First-principles data

1. single H atom adsorbed on the fcc Al(100) surface in each periodic cell, slab cell with in-plane area A = 128 Å^2: r2SCAN mean Al-H bond length between added atoms and the substrate 1.77 Å